Calculated properties

1. Hf5Al2C3(01-12) surface (space group R-3m, rhombohedral), Al-terminated, with Hf, Hf, C and HfC beneath: r²SCAN vertical relaxation of surface aluminum (negative towards the centre of the slab) -0.58 Å
2. SmEr3S6 (space group P21/m), (001) surface, ending in S over Er: r²SCAN vertical relaxation of surface sulfur (negative towards the centre of the slab) 0.12 Å
3. beta-V4As3(20-1) surface, terminated by half a layer of V, with VAs beneath: r²SCAN vertical relaxation of surface vanadium (negative towards the centre of the slab) -0.34 Å
4. VCr2Ga(010) surface (space group Ama2, orthorhombic), terminated by half a layer of Ga, with VCr beneath: r²SCAN vertical relaxation of surface gallium (negative towards the centre of the slab) -0.06 Å
5. orthorhombic LuAP(001) surface, O-terminated, with 2 O and Lu beneath: r²SCAN vertical relaxation of surface oxygen (negative towards the centre of the slab) -1.42 Å
6. LaCO(010) surface (space group C2/m, monoclinic), LaCO-terminated, with LaCO beneath: r²SCAN vertical relaxation of surface oxygen (negative towards the centre of the slab) -0.15 Å, vertical relaxation of surface lanthanum (negative towards the centre of the slab) -0.16 Å, vertical relaxation of surface carbon (negative towards the centre of the slab) 0.04 Å
7. ZnTaO3(001) surface (space group P-1, triclinic), O-terminated, with TaO beneath: r²SCAN vertical relaxation of surface oxygen (negative towards the centre of the slab) -0.15 Å
8. LaB2O4Cl(010) surface (space group P-1, triclinic), Cl-terminated, with La, O and O beneath: r²SCAN vertical relaxation of surface chlorine (negative towards the centre of the slab) 0.35 Å
9. Rb3Nb2Br9(0001) surface (space group P6_3/mmc, hexagonal), Rb-terminated, with 3 Br beneath: r2SCAN+rVV10 vertical relaxation of surface rubidium (negative towards the centre of the slab) -0.23 Å
10. TlDyTe2(0001) surface (space group R-3m, rhombohedral), terminated by half a layer of Tl, with Te beneath: r2SCAN+rVV10 vertical relaxation of surface thallium (negative towards the centre of the slab) -0.38 Å
11. BaPdSb2(010) surface (space group Cmcm, orthorhombic), Sb-terminated, with Ba beneath: r2SCAN+rVV10 vertical relaxation of surface antimony (negative towards the centre of the slab) -0.12 Å
12. hafnium disulfide(101) surface (space group P2_1/m, monoclinic), S-terminated, with S and Hf beneath: r²SCAN vertical relaxation of surface sulfur (negative towards the centre of the slab) -0.01 Å
13. La2Pd4P3(114) surface (space group I-4m2, tetragonal), Pd-terminated, with P beneath: r²SCAN vertical relaxation of surface palladium (negative towards the centre of the slab) -0.28 Å
14. CdIn2SiAs4(001) surface (space group I-42m, tetragonal), terminated by half a layer of In, with 2 As beneath: r2SCAN+rVV10 vertical relaxation of surface indium (negative towards the centre of the slab) -1.23 Å
15. CeTeCl (space group Pnma), (101) surface, ending in Cl over Ce: r2SCAN+rVV10 vertical relaxation of surface chlorine (negative towards the centre of the slab) 0.14 Å
16. Co6Ge2B(010) surface (space group Amm2, orthorhombic), Co-terminated, with Ge beneath: r²SCAN vertical relaxation of surface cobalt (negative towards the centre of the slab) -0.17 Å